| formula | case | functional | N···N distance in the TS, breaking bond [Å] | abs(ν_imag) at the TS, rigid slab [cm⁻¹] | net charge on the adsorbate at the saddle point (Bader partitioning) [e] | ZPE(TS) − ZPE(reactant state) [eV] |
|---|---|---|---|---|---|---|
| N2H4* dissociation to 2 NH2* on Mo(321) pre-covered with 6.3 Br atoms/nm² | 1.11 nm² of surface per periodic cell | rev-vdW-DF2 | 1.79 | 580 | -0.22 | -0.09 |